DFT results

formula; system; functional; remark; result
gaseous BeO; name: beryllium monoxide; binary-encounter-Bethe (BEB) theory on Hartree-Fock orbitals with an ωB97M-V threshold; not checked against measurements; "total EI cross section (10 eV) 0.00681 Å²; total EI cross section (12 eV) 0.423 Å²; total EI cross section (15 eV) 1.14 Å²; total EI cross section (20 eV) 2.13 Å²; total EI cross section (30 eV) 3.28 Å²; total EI cross section (50 eV) 4.16 Å²"
dehydrated amorphous SiO2 with 1.4 free OH groups per nm² and strained, exposed Si atoms; SiCl4 adsorbed, 1.45 nm² supercell; r²SCAN+rVV10; "one patch of a glass that a learned potential made; the slab has a lower form"; "adsorption-induced change in cell dipole moment, positive with the positive end outward 0.10 e Å; zero-point vibrational energy correction to E_ads 0.02 eV; entropy of adsorption in the harmonic approximation at 250 °C and 1 bar -151 J/(mol K)"
the gas-phase dissociative ionization e⁻ + OsF → Os + F⁺ + 2 e⁻; -; r²SCAN-D4//ωB97X-D3(BJ); "not checked against measurements; includes a large, rough spin-orbit shift"; thermodynamic energy threshold E_thr at 0 K 22.34 eV
gas-phase reaction BH2(NEt2) → BH + HNEt2; -; transition-state theory on r²SCAN-D4//PBE0-D3(BJ); "not checked against measurements; the saddle lies below the separated products; the program warned about an electronic state"; "lg(k∞/s⁻¹) at T = 200 °C -39.9; lg(k∞/s⁻¹) at T = 300 °C -29.8; lg(k∞/s⁻¹) at T = 400 °C -22.7"
Σ31 (7-32)[11-2] symmetric tilt grain boundary in fcc Al; -; r2SCAN; -; largest cavity radius, center to nearest nucleus 2.34 Å
the gas-phase dissociative ionization e⁻ + Ru(acac)3 → Ru(acac)2 + acac⁺ (rearranged) + 2 e⁻; acac: acetylacetonato; PBE0-D3(BJ)//ωB97X-D3(BJ); not checked against measurements; thermodynamic energy threshold E_thr at 0 K 11.49 eV
low-density a-InGaZnO4 (ρ = 5.24 g/cm³); "O atom (bonded to 1 Ga and 2 Zn; to 1 In, 1 Ga and 2 Zn without the defect; 3.16 Å from the defect) at an O vacancy (charge 0; the missing O was bonded to 1 In and 3 Zn; nearest metals Zn at 1.8 Å, In at 1.9 Å, Zn at 2.3 Å and Zn at 2.7 Å)"; r2SCAN; "such values missed their lab check; a learned potential made the glass"; "¹⁷O NMR quadrupolar coupling parameter C_Q 3.89 MHz; asymmetry parameter of the nuclear quadrupole interaction 0.24"
Zn substituting for one Si atom at a depth of 1.4 Å in Si-terminated NiSi2(111); -; r²SCAN+rVV10 on rescaled rev-vdW-DF2 geometries; the same calculation in rev-vdW-DF2 missed its lab check on pure metals; "Zn-for-Si substitution energy vs. solid zinc and silicon 0.13 eV; segregation energy ΔE_seg referenced to a like site 4.6 Å beneath the surface (negative values favour this site) 0.54 eV"